Simulation summary

Q: What does r²SCAN give for V in solid solution in niobium silicide NbSi2 (space group P6222, No. 180) (chemical potentials bounded by the elemental phases or spontaneous vacancy formation, competing compounds not considered) (remark: this method missed its lab check; this route is in doubt)?
A: The equilibrium activation energy for diffusion by the Nb vacancy mechanism, relative to its most stable site (Nb-rich limit) is 8.85 eV and the equilibrium activation energy Q for diffusion via Nb vacancies in the Si-rich limit, measured from its lowest-energy site is 7.25 eV.

Task: estimate the PBEsol on HSE06 geometries result for Mg on C's site next to a vacancy of C in C (space group Fd-3m) (charge +1, spin 3/2, about C2h symmetry, nucleus: Mg with 6 C at 2.09 to 2.10 Å, part of the defect, 2.1 Å from the atom with the most spin) (remark: a state with opposed spins is lower; the ground state is unsure; not a gapped ground state in this method).
Answer: ²⁵Mg NQCC -23.9 MHz and spin-up minus spin-down electron count in the atom's Voronoi cell 0.158 electrons

Q: What does RPBE on r2SCAN geometries give for an P atom occupying an Ta site in amorphous Ta40W35Si25 (sample mean, one value per site) (remark: not checked against measurements; a learned potential made the glass; only 2 sites gave a value)?
A: The substitution energy relative to bulk P and bulk Ta is 1.06 eV.

Task: estimate the HSE06 ΔSCF on r2SCAN+rVV10 geometries result for a surface O atom (bonded to 4 La; 1.1 Å below the adsorbate-free surface's top heavy atom) beside reacted SiHCl3 (split into Cl2HSi (on La and O) and Cl (on La)) on hexagonal La2O3 with a bare (0001) surface (adsorbed at a surface density of 0.83 × 10¹⁴ per cm²) (remark: its lab check passed, but had no case like this; the substrate's O line converged slowly; other products may be lower; a little less sure, as it converged slowly).
Answer: O 1s CLS relative to the substrate component -0.18 eV